## rhombohedral InGa$_2$Al$_2$N$_5$ (space group R3m, #160)
r²SCAN results
hole effective mass (harmonic mean over directions): 0.615 m0

## orthorhombic SrMgZn$_2$H$_7$F (space group Amm2, #38)
r²SCAN results
hole effective mass (harmonic mean over directions): 0.660 m0
highest phonon frequency at q = 0 for the cell used in the calculation: 1654 cm^-1

## AlNbO4 (space group F-43m)
HSE06 results
remark: doubtful
hole effective mass (harmonic mean over directions): 2.169 m0

## tetragonal Cd$_5$SSe$_4$ (space group I-4, #82)
r²SCAN results
hole effective mass (harmonic mean over directions): 0.255 m0
highest phonon frequency at q = 0 for the cell used in the calculation: 262.1 cm^-1

## orthorhombic BaCaZnTe$_3$ (space group Cmcm, #63)
TM results
hole effective mass (harmonic mean over directions): 0.383 m0

## YNbO4 (space group P2/c)
r²SCAN results
hole effective mass (harmonic mean over directions): 1.778 m0
G$_{Hill}$: 70.73 GPa
Young's modulus E in the Hill approximation: 185.3 GPa
highest phonon frequency at q = 0 for the cell used in the calculation: 805.8 cm^-1
Poisson's ratio (Hill): 0.310
isotropic aggregate V$_P$: 6.789 km s⁻¹

## monoclinic lithium triniobate (space group C2/c, #15)
PBEsol results
hole effective mass (harmonic mean over directions): 1.920 m0
G$_{Hill}$: 56.24 GPa
Young's modulus E in the Hill approximation: 142.8 GPa
Poisson's ratio (Hill): 0.269
isotropic aggregate V$_P$: 5.957 km s⁻¹

## Rb2CdSnCl6 (space group R-3)
HISS+SOC results
hole effective mass (harmonic mean over directions): 0.706 m0

## cubic PbZn$_3$Se$_4$ (space group P-43m, #215)
TM results
remark: doubtful: the gap is so narrow that the bands may be inverted
hole effective mass (harmonic mean over directions): 0.653 m0

## rhombohedral K$_2$AuH (space group R-3m, #166)
WC results
remark: doubtful
hole effective mass (harmonic mean over directions): 1.678 m0

## trigonal SrMgCdH$_6$ (space group P312, #149)
SCAN+rVV10 results
hole effective mass (harmonic mean over directions): 0.651 m0

## tetragonal PoGa$_2$S$_4$ (space group I4/m, #87)
r²SCAN results
hole effective mass (harmonic mean over directions): 0.952 m0
highest phonon frequency at q = 0 for the cell used in the calculation: 401.8 cm^-1

## La₂TeSeS (space group P2/m)
HSE06+D3(BJ) results
remark: doubtful
hole effective mass (harmonic mean over directions): 1.010 m0

## monoclinic Cu$_2$CdSiS$_3$Se (space group Cm, #8)
r2SCAN+rVV10 results
hole effective mass (harmonic mean over directions): 0.525 m0

## orthorhombic caesium nitrite (space group Amm2, #38)
HSEsol results
remark: doubtful
hole effective mass (harmonic mean over directions): 2.463 m0

## tetragonal MgIn$_2$GeN$_4$ (space group I-42m, #121)
PBEsol results
hole effective mass (harmonic mean over directions): 0.271 m0
G$_{Hill}$: 65.22 GPa
Young's modulus E in the Hill approximation: 169.9 GPa
C11: 202.9 GPa
C12: 110.2 GPa

## tetragonal sodium bismuth tetrafluoride (space group I4$_1$/amd, #141)
r²SCAN results
hole effective mass (harmonic mean over directions): 3.546 m0

## orthorhombic Al$_5$P$_2$As$_2$Sb (space group Imm2, #44)
mTASK results
hole effective mass (harmonic mean over directions): 0.340 m0

## tetragonal caesium tellurate (space group I4/mmm, #139)
PBEsol results
hole effective mass (harmonic mean over directions): 1.615 m0
G$_{Hill}$: 30.13 GPa
Young's modulus E in the Hill approximation: 72.88 GPa
C11: 150.5 GPa
C12: 26.14 GPa
C13: 19.35 GPa

## tetragonal lithium selenogallate (space group I-42d, #122)
rev-vdW-DF2 results
hole effective mass (harmonic mean over directions): 0.429 m0
highest phonon frequency at q = 0 for the cell used in the calculation: 350.9 cm^-1

## rhombohedral K$_2$H$_6$GeO$_6$ (space group R-3, #148)
r²SCAN results
remark: doubtful
hole effective mass (harmonic mean over directions): 5.181 m0

## rhombohedral Sc$_6$InN$_7$ (space group R-3, #148)
PBEsol results
hole effective mass (harmonic mean over directions): 0.441 m0
G$_{Hill}$: 148.4 GPa
Young's modulus E in the Hill approximation: 359.5 GPa
C11: 412.1 GPa
C12: 109.9 GPa

## rhombohedral LuAlB$_2$O$_6$ (space group R-3, #148)
r²SCAN results
remark: doubtful
hole effective mass (harmonic mean over directions): 2.280 m0

## tetragonal KNaLi$_2$Te$_2$ (space group P4mm, #99)
WC results
hole effective mass (harmonic mean over directions): 0.543 m0